First-principles data

* BaTl₂Te₂ (P3̄m1): DFT-HSE06 computed E_g (direct) 2.08 eV, computed SOC-corrected band gap 1.69 eV